Simulation summary

According to r2SCAN, the 4H-SiC(000-1)/YZn3 interface has an interfacial energy γ of 1.41 J/m².
At the r2SCAN level, the SiGe(001)/Pt interface shows an interfacial energy γ of -4.13 J/m².
According to r2SCAN, the Ga2AsSb(001)/AuSn interface has an interfacial energy γ of 0.57 J/m².
At the r2SCAN level, the GaP(001)/YPt2 interface shows an interfacial energy γ of 0.53 J/m².
According to r2SCAN, the Si(110)/RhSi interface, with segregated Pd has an interfacial energy γ of 0.87 J/m².
According to r2SCAN, Ru2B3 on AlGaAs2(001) has an interfacial energy γ of 1.32 J/m².
According to r2SCAN, the β-Ga2O3(001)/RhSb interface has an interfacial energy γ of 1.48 J/m².
At the r2SCAN level, Ni2Si on Si(110), with segregated Bi shows an interfacial energy γ of 1.24 J/m².
At the r2SCAN level, the ZnO(0001)/BeCo interface shows an interfacial energy γ of -0.75 J/m².
According to r2SCAN, the Si(111)/Mo3P interface has an interfacial energy γ of 0.92 J/m².
At the r2SCAN level, the InP(001)/ScNiSi interface shows an interfacial energy γ of 0.06 J/m².
At the r2SCAN level, the Ge(111)/Ni2In3 interface shows an interfacial energy γ of 0.77 J/m².